DFT results

| formula | symmetry | functional | vibrational free energy (50 K) [meV/atom] | vibrational free energy (100 K) [meV/atom] | vibrational free energy (200 K) [meV/atom] | vibrational free energy (298 K) [meV/atom] | vibrational free energy (600 K) [meV/atom] | vibrational free energy (1000 K) [meV/atom] |
|---|---|---|---|---|---|---|---|---|
| Co2TiGe | Fm-3m | r2SCAN meta-GGA | 39 | 38 | 25 | 2 | -110 | -317 |
| NiScF$_6$ | R$\bar{3}$ | r2SCAN+U | 54 | 52 | 41 | 22 | -76 | -263 |